DFT results

[r2SCAN+SOC] V2TaNbC4 (vanadium tantalum niobium carbide) (Pmmm): theoretical band gap = 0.0 eV
[rVV10] TeSe3O8 (Ama2), -3% uniaxial strain along [010], other dimensions held (remark: without LO-TO splitting): highest zone-center phonon frequency = 834 cm-1